Calculated properties

Task: estimate the r²SCAN on HSE06 geometries result for a B-on-N antisite defect (B_N) in BN (space group F-43m, #216) (charge 0, spin 1, about Cs symmetry, nucleus: B with 4 B at 1.59 to 1.74 Å, part of the defect and with the most spin) (remark: the ground state is unsure).
Answer: quadrupole coupling eQVzz/h of ¹¹B -3.68 MHz and net spin on the atom (in its Voronoi cell) 0.710 electrons

Task: estimate the r²SCAN on HSE06 geometries result for the Ge–B complex (Ge_Si–B_C) in 4H-SiC (4H polytype, charge +1, spin 1, on the hexagonal site of Si and the quasi-cubic site of C, about C1 symmetry, nucleus: B with 3 Si at 1.93 to 2.00 Å and 1 Ge at 2.04 Å, part of the defect and with the most spin) (remark: the ground state is unsure).
Answer: quadrupole coupling eQVzz/h of ¹¹B -1.71 MHz and net spin on the atom (in its Voronoi cell) 0.473 electrons